| compound | symmetry | theory | result |
|---|---|---|---|
| ordered CdSe₀.₂₅Te₀.₇₅ | Cmmm | PET-OMat-S (machine-learned potential) | heat of formation -0.32 eV atom⁻¹ |
| Ti2VC2 | R-3m | r2SCAN | density 4.983 g/cm3; mean NN distance 2.076 Å; a 3.027 Å; c 21.51 Å; average nearest-neighbor distance at the 3-coordinate Ti site 2.066 Å |